Calculated properties

Within r2SCAN, LaRhSi3 (I4mm) is found to have a shear modulus G of 66 GPa and an E-modulus of 168 GPa.

Within r2SCAN+rVV10, spinel magnesium thioindate is found to have a shear modulus G of 27 GPa and an E-modulus of 73 GPa.

IrPt31S32 (Immm, No. 71) was studied in r2SCAN, where its shear modulus G equals 36 GPa and its E-modulus equals 99 GPa.

Within r2SCAN+rVV10, N5Ti4 (I4/m, No. 87) is found to have a shear modulus G of 175 GPa and an E-modulus of 426 GPa.

CrCu2Se4 (P-42m, No. 111) was studied in r2SCAN+rVV10, where its shear modulus G equals 16 GPa and its E-modulus equals 40 GPa.

Within r2SCAN+rVV10, CuGaSTe (Cc, No. 9) is found to have a shear modulus G of 33 GPa and an E-modulus of 86 GPa.

Within r2SCAN+rVV10, hexagonal indium zinc sulfide (P-3m1, No. 164) is found to have a shear modulus G of 16 GPa and an E-modulus of 43 GPa.

N5ScTi4 (I4/m, No. 87) was studied in r2SCAN, where its shear modulus G equals 193 GPa and its E-modulus equals 470 GPa.